First-principles data

Task: estimate the r2SCAN+rVV10 result for Be3Se4Zn (space group P-43m, cubic).
Answer: formation energy -0.89 eV/atom

Q: What does r2SCAN+rVV10 give for CsP2S6Sb (2-1-11) (space group P3, trigonal) (remark: perhaps lowered by a distortion)?
A: The surface energy is 0.26 J/m2.

Q: What does r²SCAN give for GaN3V4 (space group P63/mmc, hexagonal)?
A: The volume is 9.8 Å³/atom.

Q: What does PBEsol give for HfNb3TcTi (space group P4mm, tetragonal)?
A: The magnetic moment is 0.00 μB/atom.

Q: What does HSE06 give for BrClCsInO3Te (space group P21/c, monoclinic)?
A: The theoretical least direct gap is 4.79 eV, the theoretical band gap with spin-orbit coupling is 4.71 eV, the density is 3.62 g/cm³ and the energy above competing phases is 71 meV/atom.

Task: estimate the an independent-particle absorption spectrum (r2SCAN+rVV10, shifted to HSE06's gap) result for MgSiTe5 (space group I-4).
Answer: theoretical height of the onset of absorption above the band gap 0.09 eV, birefringence at 589 nm 3.095 and refractive index at 589 nm 5.63

Task: estimate the r²SCAN result for In(TeO3)F (space group P21/c).
Answer: shear modulus 22 GPa and Young's modulus 55 GPa

Q: What does G0W0@r2SCAN, with spin-orbit coupling where it matters, averaged at 300 K, over all directions give for SrIn2P2 (space group P63/mmc) (start: r²SCAN, carriers: holes)?
A: The mean hole mass by G0W0 is 0.20 mₑ.